DFT results

HfGeO4 (space group I41/a), (101) surface, 4.4 Å film / PBEsol / ionization potential 7.09 eV
strontium hexafluorogermanate (SrGeF6) (space group R-3m, rhombohedral) / r2SCAN+rVV10 / calculated band gap E_g 6.68 eV
Ca6Pd5Ag (space group Cmmm, orthorhombic), V_Ca (q = 0) (next to 2 Ag, 6 Ca and 6 Pd), relative to the pure elements, supercell of 36 atoms / optB88-vdW (remark: doubtful: it includes the strain energy of another functional's geometry) / formation enthalpy 1.82 eV
Hf4AlC2Te (space group P-6m2, hexagonal), (11-20) facet, 6.7-Å-thick slab / HSE06 / calculated band gap E_g 0.00 eV
TaRuCoGa (space group F-43m, cubic), (110) facet, 8.5-Å-thick slab / AM05 / WF 4.29 eV
silica (SiO2) (space group Pnnm, orthorhombic), N_O (site 1 of 3), doped with 3.12% nitrogen / r2SCAN / net spin magnetisation per cell 1 Bohr magnetons / highest spin moment of any atom 0.610 Bohr magnetons
L10 AuCu (space group P4/mmm, tetragonal), Co_Cu, 1 in every 16 substituted / r2SCAN (remark: doubtful) / ΔE_sub 0.79 eV
InGa3PAs3 (space group P3m1, trigonal), Se_P, 1 in every 4 substituted / PBEsol+D3 (remark: doubtful: it includes the strain energy of another functional's geometry) / ΔE_sub 0.06 eV
Y2ScIn2 (space group P4/mbm, tetragonal) / BEEF-vdW (remark: doubtful: it includes the strain energy of another functional's geometry) / formation energy -0.36 eV/atom
PdTe2O5 (space group C2/c, monoclinic), O_i (q = 0), relative to the pure elements, supercell of 32 atoms / HSE06 / formation enthalpy 2.12 eV
KBiSe2 (space group R3m, rhombohedral) / r2SCAN / m_e* 0.20 m_e
SrNiSiN (space group P4/nmm, tetragonal) / SevenNet-0 (machine-learned potential) (remark: doubtful: it relaxed to a cell whose proportions differ from the given one's by over 8%) / average volume per atom 15.8 Å3/atom
SrHgSn (space group P63mc), (11-20) surface, 7.4 Å film / PBEsol / DOS within ~0.2 eV of E_F 0.445 states/eV per atom
aluminum nitride (AlN) (space group P4_2/mnm, tetragonal), In_Al, 1 in every 32 substituted / PET-MAD-S 1.6 (machine-learned potential) / ΔE_sub 3.53 eV
TlGaF6 (space group R-3, rhombohedral), V_F (q = 0), supercell size: 32 atoms / LDA / net spin magnetisation per cell 0.926 Bohr magnetons / highest spin moment of any atom 0.444 Bohr magnetons
gamma′-Ni3Ga / PBEsol / DOS within ~0.4 eV of E_F 1.032 states/eV per atom / spin polarisation of the electronic states near the Fermi level -25.69 % / highest spin moment of any atom 0.256 Bohr magnetons
Sc2RhGa3 (space group P63/mmc) / HSE06 (remark: doubtful: the average over energy may be far from the value at the Fermi level itself, and can even change the other way) / DOS within ~0.4 eV of E_F 0.285 states/eV per atom
InGa7N7As (space group Pm), neutral N vacancy (site 5 of 7), 32-atom cell / PBEsol / DOS within ~0.4 eV of E_F 0.122 states/eV per atom
PdNiCuSn (space group Pmmm, orthorhombic) / r2SCAN+rVV10 / DOS within ~0.4 eV of E_F 0.416 states/eV per atom
GaAl2N2P (space group P3m1, trigonal) / PET-OMAD-S (machine-learned potential) / Voigt–Reuss–Hill shear modulus 63.61 GPa / polycrystalline Young's modulus (Hill) 164.4 GPa / C11 212.8 GPa / C12 89.44 GPa / C13 72.15 GPa / C33 300.6 GPa
RhBiSe (space group P2_13, cubic), (001) facet, 6.3-Å-thick slab / PBEsol+DMFT / largest long-lived d-shell local moment in the paramagnetic state 0.123 Bohr magnetons / max. instantaneous d moment 1.216 Bohr magnetons / effective mass enhancement 1.102
Ca6GeO8 (space group Fm-3m, cubic), V_Ca (q = 0), supercell size: 30 atoms / WC / net spin magnetisation per cell 1.995 Bohr magnetons / highest spin moment of any atom 0.333 Bohr magnetons
VPd2NiGe2 (space group P-4m2, tetragonal) / optB88-vdW / DOS within ~0.2 eV of E_F 0.790 states/eV per atom / spin polarisation of the electronic states near the Fermi level -24.49 % / highest spin moment of any atom 1.607 Bohr magnetons
Mg4Cu5Zn (space group P4/mmm), (110) surface, 4.4 Å film / PBEsol / calculated band gap E_g 0.00 eV